Computed values

ordered Mg0.6Zn0.4O (100) (space group C2/m, #12), 4.3 Å slab by HSE06+D4 => VBM depth below vacuum 5.5 eV
ZrSSe (space group P-3m1), sheet, 2 layers by rev-vdW-DF2 => VBM depth below vacuum 6.1 eV
double perovskite Sr2MgWO6 (100) (space group I4/m, #87), 11.1 Å slab by GGA-PBEsol => VBM depth below vacuum 5.5 eV
Ba2SnO4, (001)-oriented film, roughly 13 angstroms thick by DFT-LDA => VBM depth below vacuum 4.1 eV